First-principles data

Intact adsorbed HfCl4 on 0.5 ML O(3-fold hollow)/Mo(110)-(2×1) (adsorbed at a surface density of 0.89 × 10¹⁴ per cm²) was studied in r2SCAN on r2SCAN+rVV10 geometries (remark: at best metastable, as a reacted form is lower), where its work function with the adsorbate equals 5.62 eV. Reacted InMe3 (split into CH3In (on Ru) and 2 × CH3 (on Ru)) on bare Ru(0001) slab (adsorbed at a surface density of 0.99 × 10¹⁴ per cm²) was studied in r2SCAN on r2SCAN+rVV10 geometries (remark: other products may be lower), where its work function with the adsorbate equals 4.09 eV. Reacted SiMe2(NMe2)2 (turned into C6H19N2Si (with H from the slab, with no bond to the surface)) on TiN(111) with a complete O monolayer at the would-be N positions and 1/3 ML of H bound to O (adsorbed at a surface density of 1.08 × 10¹⁴ per cm²) was studied in r2SCAN on r2SCAN+rVV10 geometries (remark: an idealized termination; other products may be lower), where its work function with the adsorbate equals 1.85 eV. Within r2SCAN on r2SCAN+rVV10 geometries, intact adsorbed trisilylamine on adsorbate-free (111) surface of CoSi2 with Si/Co/Si as its top three atomic layers (adsorbed at a surface density of 0.91 × 10¹⁴ per cm²) (remark: at best metastable, as a reacted form is lower) is found to have a work function with the adsorbate of 4.28 eV. Intact adsorbed NH on bare Ir(111) slab (adsorbed at a surface density of 0.98 × 10¹⁴ per cm²) was studied in r2SCAN on r2SCAN+rVV10 geometries, where its work function with the adsorbate equals 5.20 eV. Within r2SCAN on r2SCAN+rVV10 geometries, reacted SnCl4 (split into Cl2Sn (on Ru) and 2 × Cl (on Al and Ru)) on RuAl(110) (clean surface) (adsorbed at a surface density of 1.00 × 10¹⁴ per cm²) (remark: other products may be lower) is found to have a work function with the adsorbate of 5.23 eV.